{"compound": "ReMoS2Se2", "space_group": "C2/m", "method": "PBE+D3(BJ)", "formation energy per atom [eV atom⁻¹]": -0.6}
{"compound": "HfWN2", "space_group": "P-6m2", "method": "PET-OMat-S (machine-learned potential)", "formation energy per atom [eV atom⁻¹]": -0.9}
{"compound": "PtCuAl4", "space_group": "R-3m", "method": "GGA-PBEsol", "formation energy per atom [eV atom⁻¹]": -0.5}
{"compound": "MnBi2Te4", "space_group": "R-3m", "method": "vdW-DF-cx", "formation energy per atom [eV atom⁻¹]": -0.2}
{"compound": "K4I3Cl", "space_group": "Im-3m", "method": "GGA-PBEsol", "formation energy per atom [eV atom⁻¹]": -1.6}
{"compound": "BAs", "space_group": "Fmm2", "method": "PET-OMAD-S (machine-learned potential)", "remark": "doubtful: it includes the strain energy of another functional's geometry", "formation energy per atom [eV atom⁻¹]": 0.5}
{"compound": "Ba3SrTa2O9", "space_group": "P-3m1", "method": "MACE-MPA-0+D3(BJ) (machine-learned potential)", "formation energy per atom [eV atom⁻¹]": -3.2}
{"compound": "Sb4S3Se3", "space_group": "P21/m", "method": "PBE+D3(BJ)", "formation energy per atom [eV atom⁻¹]": -0.3}
{"compound": "YCl", "space_group": "R-3m", "method": "rev-vdW-DF2", "formation energy per atom [eV atom⁻¹]": -1.6}
{"compound": "Ni2GeSi", "space_group": "Pmc21", "method": "GGA-PBE", "formation energy per atom [eV atom⁻¹]": -0.4}
{"compound": "Zr2NbN3", "space_group": "Immm", "method": "GGA-PBEsol", "remark": "doubtful: it includes the strain energy of another functional's geometry", "formation energy per atom [eV atom⁻¹]": -1.7}
{"compound": "HfRe2S3Se3", "system": "2D sheet", "method": "GGA-PBEsol", "formation energy per atom [eV atom⁻¹]": -0.8}